Simulation summary

| Compound | System | Functional | Remark | Change in adsorption energy from the clean surface (positive if weaker) [eV] |
|---|---|---|---|---|
| Mo(PhEt)2 adsorbed on Mo(110) precovered with 9.1 NH per nm² | 1.75 nm² cell, PhEt: ethylbenzene | rev-vdW-DF2 | this method missed its lab check on clean surfaces; the program warned about an electronic state; it binds differently on the clean surface | 1.34 |